First-principles data

Formula & Symmetry & Case & Functional & net moment change per monovacancy (ΔM$_{vac}$) [Bohr magnetons] \\
\hline
Ga2AlN3 & Imm2 & neutral Al vacancy & r2SCAN+rVV10 & 3 \\
LiBa3Ir2O9 & P63/mmc & neutral O vacancy & r2SCAN & 0.12 \\
Hf2TaC3 & Pnma & neutral C vacancy & r2SCAN & 0.00 \\
fergusonite LaNbO$_{4}$ & - & neutral lanthanum vacancy defect & r2SCAN & 1 \\
Li$_{4}$Fe$_{3}$Cr$_{3}$Nb$_{2}$O$_{16}$ & Cm, No. 8 & neutral chromium vacancy defect & r2SCAN+U & -6 \\
Cd$_{4}$TeS$_{3}$ & I-42m, No. 121 & neutral sulfur vacancy defect & r2SCAN+rVV10 & 0.00 \\
PbNi$_{6}$Mn$_{2}$Te$_{3}$O$_{18}$ & P6$_{3}$/m, No. 176 & neutral oxygen vacancy defect & r2SCAN+U & 0.00 \\
Ag$_{2}$CdSnTe$_{2}$Se$_{2}$ & Fmm2, No. 42 & neutral tellurium vacancy defect & r2SCAN+rVV10 & 0.00 \\
LaCuTeS & P21/c & neutral Cu vacancy & r2SCAN+rVV10 & 0.00 \\
L12 Pt3Zn & Pm-3m & neutral Zn vacancy & r2SCAN & 0.00 \\
Ag$_{2}$HgO$_{2}$ & P4$_{3}$2$_{1}$2, No. 96 & neutral oxygen vacancy defect & r2SCAN & 0.00 \\
Al$_{2}$Si$_{2}$O$_{7}$ & C2/c, No. 15 & neutral aluminum vacancy defect & r2SCAN+rVV10 & 3 \\
Mn$_{2}$Pd$_{4}$InSb & R-3m, No. 166 & neutral indium vacancy defect & r2SCAN & 0.32 \\
scheelite-type YVO$_{4}$ & I4$_{1}$/a, No. 88 & neutral oxygen vacancy defect & r2SCAN & 2 \\
columbite-type ZnV$_{2}$O$_{6}$ & - & neutral vanadium vacancy defect & r2SCAN+U & 1 \\
Ag$_{2}$SiO$_{3}$ & P2$_{1}$2$_{1}$2$_{1}$, No. 19 & neutral oxygen vacancy defect & r2SCAN+rVV10 & 0.00 \\